Simulation summary

PET-MAD-S 1.6 (machine-learned potential) run on Sr-Mg-Zn compound SrMg5Zn2 in Immm, neutral Zn vacancy (V_Zn), 24-atom supercell, referenced to the pure elements finished: formation enthalpy = 0.9 eV
DFT-r2SCAN run on Mg-Pd compound Mg5Pd in P4/mmm, neutral Mg on the Pd site (Mg_Pd), Pd-rich limit, 24-atom supercell finished: formation enthalpy = 2.1 eV